N_O in amorphous In-Ga-Zn-O (In:Ga:Zn = 5:1:3), O site with Zn–O = 2.06 Å and In–O = 2.09, 2.12, 2.46 Å before defect formation by HSE06 (relaxed in HSE06) (remark: a learned potential made the glass; not checked against measurements, and a related check on crystals missed; one site in one model) -> effective correlation energy U 0.33 eV
monoclinic HfO₂(010) slab contacted on both sides by TiN(001), O atom (bonded to 1 Ti at 2.25 Å and 4 Hf at 2.27 to 2.50 Å; 2.2 Å into the monoclinic HfO2(010) from the electrode's outer plane) in a stack by r²SCAN ΔSCF (remark: atoms' shifts narrowly missed their lab check; one small model of the interface; the stack has a lower, rebuilt form; the oxide's binding energies are probably too high) -> binding energy of the oxygen 1s core level from the Fermi energy, calibrated using one experimental line 531.43 eV
benzotriazole adsorbed on Si(100)-(2×1), with one H on each dimer atom, coverage 0.85 × 10¹⁴ cm⁻², molecular state by r²SCAN+rVV10 -> shortest non-bonded adsorbate C to surface H distance 2.69 Å
the gas-phase ion-pair formation e⁻ + GaCl(PH3) → Ga(PH3)⁺ + Cl⁻ + e⁻ by ωB97M-V//ωB97X-D3(BJ) (remark: not checked against measurements) -> thermodynamic energy threshold E_thr at 0 K 6.44 eV
gaseous Ir(dmae)2, name: bis(2-dimethylaminoethoxo)iridium by ωB97X-D3(BJ) -> ZPE correction 8.012 eV
Pca2₁ ZrO₂ with Gd on 12.5% and Ta on 12.5% of the cation sites, zero pressure, single Zr₂₄Gd₄Ta₄O₆₄ SQS realization, uniform (no nucleation or domain walls) switching via Pbcm with through-plane O displacement past the cations by HSE06 on r²SCAN+rVV10 geometries (remark: not checked against measurements) -> polarization reversal barrier 146.4 meV per formula unit
CH₂CNH(ads) on Rh(111) by rev-vdW-DF2 (remark: this method missed its lab check on binding energies) -> free energy of adsorption with harmonic vibrational contributions at 200 °C and 10 Pa -0.97 eV, free energy of adsorption with harmonic vibrational contributions at 300 °C and 10 Pa -0.68 eV, free energy of adsorption with harmonic vibrational contributions at 400 °C and 10 Pa -0.40 eV
wurtzite-type Al₀.₇₅Sc₀.₂₅N with gallium substituted on 16.7% of the cation sites, stress-free, Al₂₈Sc₁₂Ga₈N₄₈ SQS supercell, one configuration by r²SCAN+rVV10 -> static relative permittivity εr normal to c at constant strain 9.34, static dielectric constant parallel to c at constant strain, ε∥^S 11.99
an O vacancy in amorphous Ga-Zn oxide (Ga:Zn = 1:1), 162-atom sample no. 4, Fermi level at the conduction band minimum, against ½O2 by HISS (remark: a learned potential made the glass; not checked against measurements; corrected for the glass's own relaxation) -> formation energy at the most stable site in charge state +2 4.04 eV, formation energy at the most stable site in charge state 0 3.20 eV
amorphous MoO3 with 4.1 OH per nm² (a model of molybdenum's native oxide), reaction MoO2Cl2 → MoO2Cl* + Cl*, 1.46 nm² cell, gas at 10 Pa by transition-state theory on r²SCAN+rVV10 (remark: this method missed its lab check on sticking probabilities; a lower path may exist; from a constrained structure, not a true saddle; one patch of a glass that a learned potential made; the product can fall back, so it assumes a further step that takes 1 s; the product isn't quite the equation's; with estimated vibrations) -> common logarithm of the net per-site reaction rate in s⁻¹ at 150 °C, competition from other reactions ignored -7.4, common logarithm of the net per-site reaction rate in s⁻¹ at 250 °C, competition from other reactions ignored -8.6, common logarithm of the net per-site reaction rate in s⁻¹ at 350 °C, competition from other reactions ignored -9.4, common logarithm of the net per-site reaction rate in s⁻¹ at 450 °C, competition from other reactions ignored -9.9
MgPd₅P (P4/mmm) by r²SCAN + Boltzmann transport (remark: this method missed its lab check) -> ρph along the a axis at 295 K 12.6 μΩ·cm, c-axis phonon-limited resistivity at 295 K 8.64 μΩ·cm, direction-averaged phonon-limited resistivity at 295 K 10.9 μΩ·cm
dissociative electron attachment to gas-phase FSO₃H yielding SO₂(OH)⁻ + F, parent molecule: fluorosulfonic acid by B2GP-PLYP-D3(BJ)//ωB97X-D3(BJ) (remark: not checked against measurements) -> thermodynamic energy threshold E_thr at 0 K 1.21 eV
W on Mo's site in free-standing monolayer 2H-MoS2 by rev-vdW-DF2 (remark: not checked against measurements) -> ΔHf of the neutral defect from bcc W and bcc Mo 0.17 eV
gaseous RhF4⁻, triplet, anion of: rhodium tetrafluoride by r²SCAN-D4//ωB97X-D3(BJ) (remark: the singlet is spin-contaminated, so the true gap is probably about twice this) -> ΔE_elec(singlet − triplet) 0.45 eV
amorphous In-Ga-Zn oxide (In:Ga:Zn = 5:1:6), Zn atom (neighbours O at 1.89, 1.96 and 2.06 Å; H at 1.63 Å; nearest metal Zn at 2.79 Å; 1.63 Å from the defect) at interstitial H (charge 0; as H on metal; nearest metals Zn at 1.6 Å, Zn at 1.8 Å, Zn at 2.4 Å, Zn at 3.2 Å and Zn at 3.3 Å) by r2SCAN (remark: a learned potential made the glass; the structure isn't a minimum in HSE06; this form is never the stable one in HSE06) -> atomic s spin population ρs in the PAW sphere 0.007 electrons, l = 1 projected spin population in the atom's PAW augmentation sphere 0.024 electrons, nd↑ − nd↓ in the atom's PAW sphere 0.024 electrons
amorphous InGaZnO4, Zn atom (bonded to 3 O; to 4 O without the defect; 2.53 Å from the defect) at an O vacancy (charge 0; the missing O was bonded to 1 In, 1 Ga and 2 Zn; nearest metals Ga at 1.8 Å, In at 2.3 Å, Zn at 2.5 Å, Zn at 2.5 Å and Zn at 3.2 Å) by HSE06 on r²SCAN geometries (remark: such values missed their lab check; a learned potential made the glass) -> ⁶⁷Zn C_Q 50.0 MHz